DFT results

| Compound | Symmetry | Method | Remark | Energy of mixing ΔE$_{mix}$ (reference states: Zn$_2$SnSe$_4$ and Zn$_2$SnS$_4$, both in space group I$\bar{4}$2m) [meV per atom] |
|---|---|---|---|---|
| Zn$_2$SnSe$_2$S$_2$ | C2 | PBEsol+U | doubtful: it includes the strain energy of another functional's geometry | 3.741 |